Simulation summary

| Formula | Space group | System | Method | Remark | γ$_{surf}$ [J/m^2] | experiment |
|---|---|---|---|---|---|---|
| potassium bisulfide (KHS) | P2$_1$/m | (010) surface plane, 9.7 Å slab | DFT-PBEsol | - | 0.23 | - |
| alpha-arsenic (11$\bar{2}$0) | - | 13.3 Å slab | PET-OMAD-S (machine-learned potential) | - | 0.65 | - |
| L11 NiCu (10$\bar{1}$0) | - | 5.8 Å slab | MEAM (force field) | - | 1.59 | - |
| ordered In$_{0.5}$Ga$_{0.5}$Te (11$\bar{2}$0) | R$\bar{3}$m | 8.6 Å slab | MACE-MPA-0 (machine-learned potential) | - | 0.20 | - |
| NbVO$_5$ (010) | Cm | 9.2 Å slab | r2SCAN+rVV10 | doubtful: it includes the strain energy of another functional's geometry | 0.86 | - |
| Zr$_4$CN$_3$ (010) | C2/m | 8.0 Å slab | DFT-PBEsol | - | 2.93 | - |
| B20 iron monosilicide (001) | - | 8.8 Å slab | rev-vdW-DF2 | doubtful: it includes the strain energy of another functional's geometry | 2.69 | - |
| ordered In$_{0.4}$Ga$_{0.6}$P$_{0.2}$As$_{0.8}$ (11$\bar{2}$0) | R3m | 4.1 Å slab | DFT-r2SCAN | - | 0.52 | - |
| copper (Cu) | - | (001) surface plane, 14.3 Å slab | BLYP | doubtful: it includes the strain energy of another functional's geometry | 0.87 | Cu (Fm-3m): mean surface energy 1.78 J/m² |
| B20 ruthenium monosilicide (001) | - | 7.0 Å slab | DFT-PBE | doubtful: it includes the strain energy of another functional's geometry | 2.06 | - |
| ordered MgCl$_{1.5}$Br$_{0.5}$ (11$\bar{2}$0) | P$\bar{6}$m2 | 8.6 Å slab | DFT-PBEsol | - | 0.06 | - |
| bismuth oxyselenide (Bi$_2$O$_2$Se) | I4/mmm | (101) surface plane, 3.7 Å slab | optB88-vdW | doubtful: it includes the strain energy of another functional's geometry | 0.60 | - |
| sodium hexafluorobismuthate(001) | No. 225 | 8.6 Å thick | SevenNet-0 (machine-learned potential) | - | 0.02 | - |
| Ni$_2$CuSn (100) | Ama2 | 8.5 Å slab | PET-OMat-S (machine-learned potential) | - | 1.20 | - |
| CSi2 | P3m1 | (11-20) surface, 9.6 Å film | DFT (LDA) | doubtful: it includes the strain energy of another functional's geometry | 1.58 | - |
| Hf$_3$Sb (0001) | P6$_3$/mmc | 7.7 Å slab | PBE+rVV10L | doubtful: it includes the strain energy of another functional's geometry | 1.45 | - |
| CaCoNiP2 | I-4m2 | (100) surface, 3.8 Å film | DFT-PBEsol | - | 1.39 | - |
| YSc$_2$InN$_4$ (100) | I$\bar{4}$m2 | 4.6 Å slab | DFT-PBE | doubtful: it includes the strain energy of another functional's geometry | 0.88 | - |
| ordered MgS$_{0.5}$Se$_{0.5}$ (11$\bar{2}$0) | R3m | 10.3 Å slab | DFT-r2SCAN | doubtful: it includes the strain energy of another functional's geometry | 0.58 | - |
| MoPt2-type VPt$_2$ (001) | Immm | 8.4 Å slab | DFT-r2SCAN | doubtful: it includes the strain energy of another functional's geometry | 2.44 | - |
| InAlO$_3$ (11$\bar{2}$0) | R3c | 10.3 Å slab | DFT-PBEsol | - | 1.43 | - |
| ordered AlSb$_{0.5}$P$_{0.5}$ (11$\bar{2}$0) | R3m | 6.2 Å slab | DFT-PBE | doubtful: it includes the strain energy of another functional's geometry | 0.64 | - |
| ordered Mg$_{0.5}$Cd$_{0.5}$Te (110) | I$\bar{4}$2d | 4.6 Å slab | optB88-vdW | doubtful: it includes the strain energy of another functional's geometry | 0.37 | - |
| magnesium metavanadate (MgV$_2$O$_6$) | C2/m | (110) surface plane, 6.5 Å slab | DFT-PBE | doubtful: it includes the strain energy of another functional's geometry | 0.38 | - |
| WGeSi (100) | I4mm | 8.1 Å slab | r2SCAN+SOC | doubtful: it includes the strain energy of another functional's geometry | 2.40 | - |
| Pb5S3Se2 | Immm | (010) surface, 6.1 Å film | PET-MAD-S 1.6 (machine-learned potential) | - | 0.14 | - |
| HfNbCrN$_3$ (11$\bar{2}$0) | P3m1 | 4.8 Å slab | DFT-r2SCAN | doubtful: it includes the strain energy of another functional's geometry | 2.60 | - |
| A-type scandium(III) oxide (0001) | - | 5.5 Å slab | DFT-PBE | - | 0.42 | - |
| ReFe$_3$ (10$\bar{1}$1) | P6$_3$/mmc | 8.8 Å slab | DFT-PBEsol | doubtful | 3.89 | - |
| HfWNi$_4$ (100) | C2/m | 3.9 Å slab | DFT-PBE | doubtful: it includes the strain energy of another functional's geometry | 2.62 | - |
| Al3P2As | Imm2 | (010) surface, 17.8 Å film | DFT-r2SCAN | doubtful: it includes the strain energy of another functional's geometry | 1.03 | - |
| monoclinic hafnium dioxide (010) | P2$_1$/c | 5.2 Å slab | DFT-PBE | doubtful: it includes the strain energy of another functional's geometry | 2.51 | - |